Calculated properties

| Compound | Space group | Case | Method | Result |
|---|---|---|---|---|
| In2MoO5 | P21/c | - | DFT-r2SCAN | ρ_calc 7.03 g/cm3; energy above the lowest-energy combination of other phases 56 meV per atom; E_coh 4.97 eV/atom; N(EF) 0.07 per eV per atom |
| Na11BiSn4O16 | P2 | - | r2SCAN+rVV10 | formation energy from the elements -1.84 eV/atom |
| Mn2NbO6 | P42nm | - | r2SCAN+U | ρ_calc 5.24 g/cm3; energy above the lowest-energy combination of other phases 29 meV per atom |
| MnRhAl2 | I4/mmm | - | DFT-PBEsol | maximum local moment m_max 2.44 μ_B; saturation magnetic polarisation Js 0.00 T; absolute value of the spin polarization at EF 0.00 %; min(E_non-FM) − EFM -49 meV per magnetic atom |
| In18As15S4 | R3 | - | r2SCAN+rVV10 | B0 48 GPa |
| CdAl3Sb5 | Pna21 | - | r2SCAN+rVV10 | net magnetization 0.00 μB per atom |
| Cr2Ga2C | P63/mmc | - | DFT-r2SCAN | net magnetization 0.00 μB per atom |
| CoTiO3F | Cc | - | r2SCAN+U | B0 190 GPa |
| TiFeRh3ZnGa2 | Pmm2 | double counting: fixed, kelvin: 600 | PBEsol+DMFT at 600 K with a fixed double counting, paramagnetic | DMFT bandgap Eg in the PM phase 0.0 eV; ratio of the DMFT effective mass to the band mass 1.40; linear specific-heat coefficient γ (DMFT, per f.u.) 7.1 mJ/(mol K²); largest dynamically screened local magnetic moment along a single axis in the paramagnetic phase (DMFT) 0.50 μ_B; maximum instantaneous local moment along a single axis (DMFT) 1.84 μ_B |
| TiGeMoS4 | P3m1 | - | r2SCAN+rVV10 | atomic volume 18.8 Å³ per atom |
| Fe5Co2Al7 | C2/m | double counting: fixed, bands: r2scan, kelvin: 600 | r2SCAN+DMFT at 600 K with a fixed double counting, paramagnetic | DMFT bandgap Eg in the PM phase 0.0 eV; largest dynamically screened local magnetic moment along a single axis in the paramagnetic phase (DMFT) 0.85 μ_B; maximum instantaneous local moment along a single axis (DMFT) 1.79 μ_B |
| Mn2VTe5 | C2/c | - | r2SCAN+rVV10 | formation energy from the elements -0.45 eV/atom |
| RbN | P4/nmm | - | DFT-r2SCAN | formation energy from the elements -0.13 eV/atom |
| Y3MgSn2 | P42/mmc | - | DFT-r2SCAN | formation energy from the elements -0.71 eV/atom |
| ZrW | Imma | - | DFT-r2SCAN | formation energy from the elements 0.13 eV/atom |
| ordered Ba0.5Sr0.5Be2P2 | Cmmm | - | DFT-r2SCAN | calculated energy gap 0.78 eV |
| Zr10O14N2Se3 | I-4m2 | - | DFT-HSE06 | calculated direct band gap 1.14 eV; calculated SOC-corrected band gap 0.24 eV |
| Sc2FeRh | Fm-3m | (110) surface plane | DFT-r2SCAN | electron work function 3.80 eV |
| CaMgTe2 | R-3m | - | diffusion Monte Carlo on cohesion (with LDA's fixed nodes, against r2SCAN+rVV10) | change in cohesive energy on going from DFT to diffusion QMC -0.13 eV/atom |
| W6Mn23 | P1 | - | DFT-r2SCAN | atomic volume 13.6 Å³ per atom |
| MgTaSbO6 | P321 | - | r2SCAN+rVV10 | formation energy from the elements -2.56 eV/atom |
| MnScThO5 | P21/c | - | r2SCAN+U | maximum local moment m_max 3.23 μ_B; saturation magnetic polarisation Js 0.00 T; min(E_non-FM) − EFM -7.4 meV per magnetic atom |
| Ca6La4Fe4Nb4As3PN12S2 | Amm2 | - | DFT-PBEsol | atomic volume 15.7 Å³ per atom |
| Ra3Bi2O6 | Cmcm | no spin | DFT-r2SCAN | formation energy from the elements -2.11 eV/atom |